formula & system & theory & Bader charge of Tm (average) [e] & Bader charge of Zr (average) [e] & Bader charge of O (average) [e] \\
\hline
antipolar o-ZrO2 (Pbca) with 6.25% Tm cation substitution compensated by 1.56% vacancies on the O sublattice & stress-free, one quasi-random Zr30Tm2O63 cell & r²SCAN+rVV10 & 2.20 & 2.69 & -1.35 \\